α-AlH8KN4 by DFT-r2SCAN -> electron DOS effective mass 0.49 m_e, NC (300 K) 8.7e+18 per cm³, energy separation between the two lowest conduction bands 1.34 eV, hole effective mass mh* 3.8 m_e, m*_DOS,h 3.7 m_e, valence-band effective DOS at room temperature 1.8e+20 per cm³
F3Fe2O (Cm, no. 8) by r2SCAN+U -> mean atomic volume 11.7 Å³ per atom
Ag2Cl6Th (Pnnm, no. 58) by r2SCAN+rVV10 -> mean atoms-in-molecules (AIM) basin volume for Ag 19.1 Å³, mean atoms-in-molecules (AIM) basin volume for Th 20.0 Å³, mean atoms-in-molecules (AIM) basin volume for Cl 30.1 Å³
GeNaSe2 (P2/m, no. 10) by r2SCAN+rVV10 -> b-axis hole effective mass 0.27 m_e, m*h,a 3.1 m_e
AgBi2SbTe4 (P2/m, no. 10) by r2SCAN+rVV10 -> mean atoms-in-molecules (AIM) basin volume for Ag 22.0 Å³, mean atoms-in-molecules (AIM) basin volume for Bi 28.7 Å³, mean atoms-in-molecules (AIM) basin volume for Sb 27.4 Å³, mean atoms-in-molecules (AIM) basin volume for Te 34.2 Å³
LaY3Cu4 (P4/mmm) by DFT-r2SCAN -> principal component of the electric field gradient at the copper site 1.32 ×10²¹ V/m², ηQ(Cu) 0.90, Cu quadrupolar coupling constant CQ (absolute value) 7.02 MHz, highest NQR transition frequency for Cu 3.95 MHz
Hf2Pt2Y (I4/mmm, no. 139) by DFT-r2SCAN -> ratio of absorption cross-section to particle volume for a small sphere suspended in water at wavelengths of 400 to 700 nm 20 μm²/μm³, ratio of absorption cross-section to particle volume for a small sphere suspended in water at wavelengths of 700 to 1350 nm 7.1 μm²/μm³
CoFe3Nb2 (P63/mmc, no. 194) by DFT-r2SCAN (remark: metallic, and in good metals electrons carry most of the heat) -> K/μ 1.99, longitudinal sound velocity vL 5.63 km s⁻¹, transverse speed of sound 3.09 km s⁻¹, average sound velocity 3.45 km s⁻¹, Debye characteristic temperature 430 K, minimal lattice thermal conductivity (k_min) 1.2 W/(m·K)